With DFT-HSE06, we obtain for an O vacancy with added F near the interface of amorphous HfO2 on amorphous Al2O3 (0.9 Å into the amorphous Al2O3 from interface 1) (remark: one site in one model; a lower structure may be missing; not checked against measurements) a passivation reaction energy referenced to F2 molecules, with the Fermi level at mid-gap of amorphous HfO2 (negative = exothermic) of -5.41 eV and a ΔE_pass for HF → passivated defect + 1/2 H2, E_F at midgap of a-HfO2 (negative = exothermic) of -2.51 eV. With CCSD(T)//ωB97X-D3(BJ), we obtain for the vapor-phase conversion of Pt(CH3)2(CO)2 and AlH3 into PtH(CH3)(CO)2 and AlH2(CH3) by exchange of ligands (remark: not checked against measurements) a 298 K reaction enthalpy of -39.5 kJ/mol. Calculations on a free-standing (100) slab, 0.84 nm thick, of orthorhombic platinum silicide (PtSi) [#62] (12 atomic planes, Si termination top and bottom, bulk-truncated d_12(Si–Pt) = 0.96 Å, 300 K, I ∥ [001]) with DFT-r2SCAN (remark: not checked against measurements) yield a Sharvin conductance per width G_Sh/W at a Fermi-level offset of +0.2 eV of 4.25 G₀/nm. Calculations on the transition state of the gas-phase silylation Ni(CH2CHCH2)Cp + SiHCl3 → Ni(SiCl3)Cp + CH3CHCH2 (along the triplet reaction coordinate) with ωB97X-D3(BJ) yield a r(Ni–C) for the bond being broken of 2.12 angstrom, a Ni-C Mayer bond order (breaking bond) of 1.30, a r(H–Si) for the bond being broken of 1.84 angstrom, a H-Si Mayer bond order (breaking bond) of 0.35, a distance between the Ni and Si atoms of the bond being made of 2.29 angstrom and a Mayer's bond order for the nascent nickel-silicon bond of 0.63.